A manganese-for-nitrogen substitution in Ti<sub>2</sub>CN (I4<sub>1</sub>/amd) (alloy with ordered site occupancies) was studied in PBEsol on r2SCAN geometries, where its atomic magnetic moment of manganese equals 0 μB.

Within optB86b-vdW on r2SCAN geometries, manganese diffusing by the vacancy mechanism in niobium disilicide (P6<sub>2</sub>22) (substitutional on the Nb site, paired with V_Nb) is found to have a magnetic moment of Mn in the lowest-energy state of 0 μB.